Calculated properties

LAK predicts that NaSbTe₂ (P3m1) has an electron effective mass of 0.15 m0.
GGA-PBE predicts that corundum-type diindium trioxide (R3̄c) (under biaxial strain of +3.6% in the (0001) plane, other dimensions fixed) has an average nearest-neighbor distance ⟨dNN⟩ of 2.219 Å, a minimum first-shell coordination distance d_min of O of 2.219 Å and a largest O–ligand distance in the first coordination shell of 2.339 Å.
GGA-PBE gives Cu2ZnSnSe4 (I-42m) (+3% biaxial strain in the (001) plane) a cell parameter a of 5.937 Å, a cell length c of 11.08 Å, a theoretical density of 5.331 g/cm³, an average nearest-neighbor distance ⟨dNN⟩ of 2.483 Å, a minimum first-shell coordination distance d_min of Zn of 2.530 Å and a largest Zn–ligand distance in the first coordination shell of 2.530 Å. Experiment gives unstrained Cu2ZnSnSe4 (stannite, I-42m) a = 5.688, c = 11.341 Å (300 K) and a density of 5.67 g/cm³ (298 K).
MACE-MPA-0 (machine-learned potential) gives Si₂TaTi (Pmm2) a formation energy per atom of -0.4 eV/atom.
r²SCAN predicts that Si3C2Sn (P3m1) (+2.4% biaxial strain in the (0001) plane, other dimensions held) (remark: doubtful) has a mean density of states in a window of roughly ±0.2 eV centred on EF of 0.033 states/eV per atom.
DFT-LDA gives O₅PSb (C2/c) (shear strain of +2.4% between the [010] and [100] directions) an electron effective mass of 0.66 m0.
GGA-PBE gives Ti2Sn (P63/mmc) (at 7.5 GPa) (remark: doubtful) a mean density of states in a window of roughly ±0.2 eV centred on EF of 0.514 states/eV per atom.
GGA-PBE predicts that GeMg₂N₄Si (I4̄) (at 10 GPa) has an atomic volume of 11 Å3/atom.